Computed values

Compound & Symmetry & Functional & Formation energy [eV/atom] \\
\hline
La4AsPI4 & C2/m & r²SCAN+D3(BJ) & -1.98 \\
indium orthoniobate (InNbO4) & I-4m2 & DFT (PBEsol) & -2.26 \\
Cl6NaRbTe & P312 & DFT (r2SCAN) & -1.39 \\
intermetallic WFe4 & I4/mmm & TM & 0.04 \\